DFT results

Q: What does r²SCAN+U give for Sr3LaCo2Ta2O12 (Pm, no. 6)?
A: The number of electrons in occupied 5d states per Ta atom is 2.4, the centroid of the occupied Ta 5d PDOS (E_VBM = 0) is -4.61 eV, the number of electrons in occupied 2p states per O atom is 5.1 and the centroid of the occupied O 2p PDOS (E_VBM = 0) is -3.10 eV.

Q: What does r²SCAN give for VFe14Ga (Cmmm, no. 65)?
A: The number of electrons in occupied 4p states per Ga atom is 3.0 and the normalized first moment of the occupied Ga 4p projected density of states about E_F is -3.89 eV.

Task: estimate the r²SCAN result for BaVO2(PO4) (P21/c, no. 14).
Answer: number of electrons in occupied 2p states per O atom 4.9 and centroid of the occupied O 2p PDOS (E_VBM = 0) -2.46 eV

Q: What does r²SCAN+rVV10 give for Ba2LaUS6 (P21/c)?
A: The number of electrons in occupied 5p states per Ba atom is 6.0, the centroid of the occupied Ba 5p PDOS (E_VBM = 0) is -12.26 eV, the number of electrons in occupied 5d states per La atom is 1.8, the number of electrons in occupied 4f states per La atom is 0.2, the centroid of the occupied La 4f PDOS (E_VBM = 0) is -1.40 eV and the number of electrons in occupied 6d states per U atom is 2.7.